Simulation summary

Calculations on NCCHO* → CHCN* + O* on Cu(111) with r²SCAN+rVV10//rev-vdW-DF2 (remark: the same calculation in rev-vdW-DF2 missed its lab check) yield an intrinsic activation energy of the surface step, from the adsorbed reactant of 1.10 eV and an ETS relative to the gas-phase reactant of -0.02 eV.